First-principles data

compound	space group	case	functional	remark	net magnetization [μB per atom]
K2BaMnBr6	P-3m1, no. 164	-	DFT (r2SCAN)	-	0.5
La2Mn4AlGa3C2	I4mm	-	DFT-PBEsol	-	0.2
CoFI	P2_1/m, no. 11	-	hybrid DFT (HSE06)	-	1.0
GdCuO2	P6_3/mmc, no. 194	-	EV93	-	1.8
Sr2Cr3As2O2	I-4m2	at 12 GPa	hybrid DFT (HSE06)	-	0.3
MnRh2Al3	P4/mmm, no. 123	biaxially strained by +1.5% in the (001) plane	hybrid DFT (HSE06)	-	0.5
BaMn2SbAs	I4mm, no. 107	-	v2-sregTM	not the ground state	0.9
Zr2FeIn	P4/mmm	-	hybrid DFT (HSE06)	doubtful: it relaxed to a cell whose proportions differ from the given one's by over 8%	0.3
A15 V3Al	-	-0.75% strain applied along the [110] axis	DFT (r2SCAN)	-	0.0
CaMnF6	R-3m, no. 166	cell parameters taken from SrMnF6	N12	-	0.4
TiWCrC3	P3m1, no. 156	cell parameters taken from TiWTaC3	DFT-PBEsol	-	0.3
TiCr2CN2	P3m1, no. 156	-	r2SCAN+rVV10	-	0.1
ScTiAu2	Pmma	-	DFT (r2SCAN)	-	0.2
CoMn	Pm-3m, no. 221	-	HSEsol	-	2.7
Ti2PbO2	I4/mmm	-	hybrid DFT (HSE06)	doubtful: the cell isn't fully relaxed	0.4
MgMnNi2C	P4/mmm, no. 123	-	DFT (r2SCAN)	not the ground state	0.5